compound, symmetry, case, functional, remark, result
MnCoF4, Cmmm, -, PET-OMat-S (machine-learned potential), not the ground state; without LO-TO splitting, top zone-centre optical mode 470 1/cm
NiBaS2, "P4/nmm, tetragonal", "(100) facet, 6.6 Å slab", DFT-PBE, -, E_vac − EF 3.92 eV
PtCoGeSi, "P21, monoclinic", "(001) facet, 5.5 Å slab", DFT-PBE, doubtful: it includes the strain energy of another functional's geometry, specific surface energy 1.04 J m-2
PbTe, Fm-3m, "Bi substituting for Te, 1 in 16", DFT (LDA), -, lattice parameter a 6.372 Å; ⟨d⟩ from the doped site to its 6 NNs 3.160 Å; relative variation of the volume per atom -0.482 %
Mg3SeO6, "R-3, rhombohedral", -, DFT-PBEsol, -, volume per atom 10.3 A^3/atom
ordered W0.5Mo0.5Te2, "Cm, monoclinic", "ultrathin sheet, 2-layer", HSEsol, -, computed bandgap 1.38 eV
CdZnTe2, P3m1, "(11-20) surface, 6.6 Å film", PBE0@PBE, -, valence band maximum below the vacuum level 6.32 eV
α-Sn, Fd-3m, -, DFT-r2SCAN, -, D(E) averaged from about 0.2 eV below to about 0.2 eV above EF 0.029 states/eV per atom